First-principles data

[r2SCAN0] triclinic ordered Si₁.₅Ge₀.₅COS in P1, no. 1 (remark: doubtful: it includes the strain energy of another functional's geometry): ΔE_mix vs. Cc Ge₂COS and Cc Si₂COS = 2.717 meV per atom